## AlTi2N3 (Immm)
r²SCAN results
calculated band gap Eg: 0.0 eV

## Mg2TiNbO5N (P-1)
HSE06 results
calculated band gap Eg: 4.3 eV

## CuO (cupric oxide) (C2/c)
r2SCAN+U+rVV10 results
calculated band gap Eg: 1.2 eV

## BaNiInO4 (P2/m)
r2SCAN+U results
calculated band gap Eg: 1.7 eV

## Cu3MgCo8O16 (C222)
r2SCAN+U results
calculated band gap Eg: 1.2 eV

## W2S5 (P3)
r2SCAN+rVV10 results
calculated band gap Eg: 1.3 eV

## Sc5CoSn3 (P63/mcm)
r²SCAN results
calculated band gap Eg: 0.0 eV

## Zr3N4 (zirconium(IV) nitride) (C2/m)
r²SCAN results
calculated band gap Eg: 1.2 eV
observed: Zr3N4 (cubic (c-Zr3N4), I-43d): band gap 1.6 eV

## MgCdGe2P4 (P222_1)
HSE06 results
calculated band gap Eg: 2.0 eV

## Ra2Ba4Au3Sb3 (P-3m1)
DD-r2SCANH with spin-orbit coupling results
calculated band gap Eg: 1.1 eV

## Ti4MnGaAl2 (Pmmm)
r²SCAN results
calculated band gap Eg: 0.0 eV

## Hf2TiN4 (Pnma)
r²SCAN results
calculated band gap Eg: 0.4 eV

## HfVF6 (Fm-3m)
HSE06 results
calculated band gap Eg: 3.9 eV

## NaInSnO4 (P2_1/c)
HSE06 results
calculated band gap Eg: 3.4 eV

## AgSiTe2 (Pc)
r2SCAN+rVV10 results
calculated band gap Eg: 1.4 eV

## Al2O2(O2) (P-1)
r²SCAN results
calculated band gap Eg: 3.8 eV